DFT results

L12 Pt₃Ag (Pm3̄m) by DFT (r2SCAN) → rigidity modulus 64 GPa, Young's modulus E 176 GPa
SrGa(BO₃)F₂ (P6̄2c) by DFT (r2SCAN) → rigidity modulus 42 GPa, Young's modulus E 109 GPa
MnGe₂O₆ (P4₂/mnm) by r2SCAN+U → rigidity modulus 144 GPa, Young's modulus E 363 GPa
Ca₂Co₄Ge₃P (P4mm) by DFT (PBEsol) → rigidity modulus 66 GPa, Young's modulus E 164 GPa
Ge2Se (Cmcm) by r2SCAN+D4 → rigidity modulus 24 GPa, Young's modulus E 58 GPa
Rb2Tl4O7 (P-31m) by r2SCAN+rVV10 → rigidity modulus 27 GPa, Young's modulus E 72 GPa
alpha-scandium oxyhydroxide (Pnma) by DFT (r2SCAN) → rigidity modulus 61 GPa, Young's modulus E 153 GPa
Tb₂CoOs₃ (R3̄m) by DFT (r2SCAN) → rigidity modulus 43 GPa, Young's modulus E 120 GPa
SrLa2Te4 (I-42d) by r2SCAN+rVV10 → rigidity modulus 27 GPa, Young's modulus E 69 GPa
Y₂Zr₃Si₄ (P2₁/c) by DFT (r2SCAN) → rigidity modulus 76 GPa, Young's modulus E 186 GPa
K2Sn2S3 (I213) by r2SCAN+rVV10 → rigidity modulus 4 GPa, Young's modulus E 11 GPa
MgAu₂ (Pnma) by r2SCAN+rVV10 → rigidity modulus 28 GPa, Young's modulus E 78 GPa
Ga₃O₃N (R3̄m) by DFT (PBEsol) → rigidity modulus 101 GPa, Young's modulus E 260 GPa
rubidium sulfide (Pnma) by r2SCAN+rVV10 → rigidity modulus 8 GPa, Young's modulus E 21 GPa
LiNiZn₃ (Cmcm) by DFT (r2SCAN) → rigidity modulus 42 GPa, Young's modulus E 111 GPa
Hf₄CN (I4₁md) by r2SCAN+rVV10 → rigidity modulus 107 GPa, Young's modulus E 271 GPa
Zr₂TiRh₃ (Immm) by DFT (r2SCAN) → rigidity modulus 64 GPa, Young's modulus E 171 GPa
LiNdTi₂O₆ (Pmc2₁) by DFT (r2SCAN) → rigidity modulus 72 GPa, Young's modulus E 185 GPa
CuAsSe (Pmn21) by DFT (r2SCAN) → rigidity modulus 22 GPa, Young's modulus E 61 GPa
La₃Al₅O₁₂ garnet by DFT (r2SCAN) → rigidity modulus 95 GPa, Young's modulus E 240 GPa
Ti₂Ni₂Sn (P4₂/mnm) by r2SCAN+rVV10 → rigidity modulus 82 GPa, Young's modulus E 212 GPa
MgCuAl2 (Cmcm) by DFT (r2SCAN) → rigidity modulus 54 GPa, Young's modulus E 135 GPa
half-Heusler TiNiSb by r2SCAN+rVV10 → rigidity modulus 68 GPa, Young's modulus E 176 GPa
SrMgIn₃ (I4̄m2) by DFT (r2SCAN) → rigidity modulus 28 GPa, Young's modulus E 68 GPa
Ni3S4 (Fd-3m) by DFT (r2SCAN) → rigidity modulus 51 GPa, Young's modulus E 132 GPa
Zr₃SnO₈ (P1) by DFT (r2SCAN) → rigidity modulus 86 GPa, Young's modulus E 226 GPa
Cs₃Ag₇ (Cmmm) by DFT (r2SCAN) → rigidity modulus 12 GPa, Young's modulus E 32 GPa
MgNi₄As₂ (P4₂/mnm) by DFT (PBEsol) → rigidity modulus 43 GPa, Young's modulus E 119 GPa
CaAu2 (Imma) by r2SCAN+rVV10 → rigidity modulus 17 GPa, Young's modulus E 49 GPa
Cu₄MnTe₄ (I4̄2m) by DFT (r2SCAN) → rigidity modulus 21 GPa, Young's modulus E 56 GPa
cotunnite-type barium bromide chloride by r2SCAN+rVV10 → rigidity modulus 17 GPa, Young's modulus E 43 GPa
VTe (P4/nmm) by r2SCAN+rVV10 → rigidity modulus 18 GPa, Young's modulus E 43 GPa